1. ordered KTa0.75Nb0.25O3 (space group Im-3m), V_{O}^{×} (next to 1 Nb and 1 Ta), 40 atoms/cell: vdW-DF-C09 net spin magnetic moment per cell 0.000 Bohr magnetons, maximum spin magnetic moment on a single atom 0.000 Bohr magnetons